[PBE] orthorhombic HfSi2O6 (C222), -1% axial strain in the [010] direction: maximum first-shell bond length around hafnium = 1.945 Å, average Poisson strain = 0.336 %
[PBEsol] GeSb2SeTe3, sheet, +1% biaxial strain in its plane: wavenumber of the lowest-lying optical phonon at the Brillouin zone centre (negative if imaginary) = 39.11 cm^-1
[SevenNet-l3i5 (machine-learned potential)] monoclinic Ti3SrBa2O9 (Cm): formation energy from the elements = -3.11 eV/atom
[PBE] rhombohedral ordered Sn0.125Ge0.125Si0.75 (R3m) (remark: without LO-TO splitting): highest optical phonon frequency at Γ = 463 cm^-1
[PBEsol] trigonal ordered Cd0.5Zn0.5S (P3m1), (0001) in-plane biaxial strain of +3%, no out-of-plane cell relaxation: reciprocal of the direction-averaged inverse hole effective mass = 0.365 m_e, elastic strain energy = 16.44 meV per atom, mean biaxial stress (tension positive) = 3.983 GPa
[PBE0@PBE] monoclinic ordered In0.5Ga0.5S0.5Se0.5 (Pm), +1.5% axial strain in the [100] direction: calculated direct gap Eg,dir = 1.978 eV
[EAM (force field)] trigonal Ni2Co3Fe (P3m1): mean atomic volume = 11.1 Å³ per atom
[r2SCAN] tetragonal Sn4PbSe5 (I4/mmm), -1.2% biaxial strain parallel to (001): elastic strain energy = 3.802 meV per atom, mean biaxial stress (tension positive) = -1.822 GPa
[PBEsol] trigonal CuAl2 (P-3m1), +1.5% strain along [1-100], no Poisson relaxation: average distance from each atom to its closest neighbor = 2.552 Å, minimum distance from Cu to its nearest neighbors = 2.552 Å, maximum first-shell bond length around copper = 2.880 Å
[HSE06@PBE] monoclinic SnHfSr2O6 (C2/m), -1% biaxial strain parallel to (001): calculated direct gap Eg,dir = 5.812 eV
[PET-MAD-S 1.6+D3(BJ) (machine-learned potential)] tetragonal ordered BaHf0.5Zr0.5O3 (P4/mmm), +1.5% axial strain in the [001] direction: mean atomic volume = 14.7 Å³ per atom
[GFN1-xTB (tight binding)] In3P2As (Cm): wavenumber of the lowest-lying optical phonon at the Brillouin zone centre (negative if imaginary) = 29.38 cm^-1